Calculated properties

Crystal  Space group  System  Method  Remark  Result
selenium(IV) oxide  Pmc21  uniaxial strain ε = +1% along [010]  r²SCAN+D3(BJ)  -  softest optical mode frequency at q = 0 (negative if unstable) 46.12 cm-1
Cs2CaMgF6  Fm-3m  -  r²SCAN  doubtful  reciprocal of the direction-averaged inverse hole effective mass 2.067 m_e
vanadium ditelluride  P-6m2  biaxial ε∥ = -1%, (0001) plane  rVV10  without LO-TO splitting  highest phonon wavenumber at q = 0 (without LO–TO splitting) 277 cm-1
TaPt2  Cmcm  uniaxial strain ε = -1.5% along [100]  GGA-PBEsol  -  softest optical mode frequency at q = 0 (negative if unstable) 62.35 cm-1
MgZn4O5  I4/m  -  N12  -  average volume per atom 9.5 Å3/atom
Cd2Zn3Se4Te  R3m  -  r²SCAN  -  CBM effective mass 0.09 m_e
HfPb  Cmcm  -  r²SCAN  doubtful  average volume per atom 24.4 Å3/atom
ZrIr2Zn  P4/mmm  +1.5% (110) biaxial strain, out-of-plane dimension fixed  WC  -  theoretical band gap 0.00 eV
Cs2ScAlTe4  C2  +2% biaxial strain in the (001) plane  HSE  -  theoretical band gap 2.84 eV
rock-salt HfC  Fm-3m  -  GW (G₀W₀@PBE)  -  theoretical band gap 0.00 eV
Ag3Cu2  C2/m  -  r²SCAN  -  mass density 9.966 g/cm3; mean nearest-neighbour (NN) spacing 2.683 angstrom; unit-cell edge length a 8.502 angstrom; lattice parameter b 3.998 angstrom; c 5.942 angstrom; lattice angle β of the conventional cell 132.0 degrees
Pb3SnSTe3  R3m  uniaxial strain ε = +1% along [0001]  HSE  -  theoretical band gap 0.75 eV
In3Al4P4Bi3  R3m  -  HSE  -  theoretical band gap 0.00 eV
PbSi3C3Sn  Pm  biaxial ε∥ = -2%, (001) plane  r²SCAN+rVV10  -  average volume per atom 15.4 Å3/atom
MgZrIrTl  F-43m  -  r²SCAN  -  theoretical band gap 0.79 eV
RhNi2Mg3  P4/mmm  -  rVV10  -  average DOS within approximately ±0.2 eV of the Fermi level 0.422 states/eV per atom
NiRu  P4/mmm  using the NiPt cell parameters  r²SCAN+SOC  -  average DOS within approximately ±0.2 eV of the Fermi level 1.317 states/eV per atom; largest atomic spin magnetic moment 0.035 μB
Ti2CoAl3  R-3m  at p = 8 GPa  PBEsol+DMFT  -  theoretical band gap 0.00 eV
Ti2Ga  P-62m  -  PBEsol+DMFT  -  largest lasting magnetic moment of any d shell in the paramagnetic regime 0.172 μB; largest instantaneous d-shell magnetic moment 1.669 μB; ratio of the quasiparticle effective mass to the band mass 1.218
anatase titania  I41/amd  biaxial ε∥ = +0.8%, (001) plane  GGA-PBEsol  -  strain-induced change in total energy 1.199 meV/atom; average in-plane stress (σxx + σyy)/2 (tensile > 0) 2.292 GPa
NaMg2AlS4  I-42m  -  AM05  -  CBM effective mass 0.27 m_e
GaAlBAs3  P3m1  at p = 7.5 GPa  r²SCAN  -  softest optical mode frequency at q = 0 (negative if unstable) 54.93 cm-1; average κL at 300 K 37.84 W/m·K; lattice thermal conductivity perpendicular to the c axis at 300 K 42.38 W/m·K; κph ∥ c at 300 K 28.76 W/m·K; isotopically pure lattice thermal conductivity κ_pure at 300 K, averaged over x, y and z 38.55 W/m·K
Pb4CdSTe4  R-3m  at p = 6 GPa  CHGNet 0.3.0 (machine-learned potential)  -  average volume per atom 28.8 Å3/atom
ZrSn3S7Se  R3m  -  HSE12  -  theoretical lowest direct bandgap 1.819 eV